* tetragonal Au₃Mg₄ [I4/mmm]: PET-OMat-S (machine-learned potential) G_H 22.06 GPa, Young's modulus E in the Hill approximation 59.27 GPa, elastic constant C11 73.50 GPa, elastic constant C12 62.49 GPa, elastic constant C13 48.26 GPa, elastic constant C33 105.2 GPa
* YPo [P63/mmc]: PET-MAD-S 1.6 (machine-learned potential) G_H 28.80 GPa, Young's modulus E in the Hill approximation 73.19 GPa, elastic constant C11 86.37 GPa, elastic constant C12 31.35 GPa, elastic constant C13 36.46 GPa, elastic constant C33 98.99 GPa
* rhombohedral Ti₅Ga₂C₃ [R3̄m]: MACE-MPA-0 (machine-learned potential) G_H 107.9 GPa, Young's modulus E in the Hill approximation 263.3 GPa, elastic constant C11 324.2 GPa, elastic constant C12 98.88 GPa, elastic constant C13 82.65 GPa, elastic constant C33 250.4 GPa
* orthorhombic BaIrBi₂ [Cmcm]: PET-OMat-S (machine-learned potential) G_H 15.24 GPa, Young's modulus E in the Hill approximation 41.60 GPa, Poisson's ratio (Voigt–Reuss–Hill average) 0.365, speed of sound (longitudinal, polycrystalline) 2.669 km s⁻¹, polycrystalline transverse sound velocity 1.230 km s⁻¹, θ_D from elastic constants 131.6 K